Simulation summary

InAl2P3 in P6322, #182, under biaxial strain of -2.4% in the (10-10) plane
functional: PBEsol
lowest q = 0 optical phonon frequency ν_opt (minus sign if imaginary): 40.13 1/cm

SnAg5 in C2, #5
functional: HSE06
lowest q = 0 optical phonon frequency ν_opt (minus sign if imaginary): 59.43 1/cm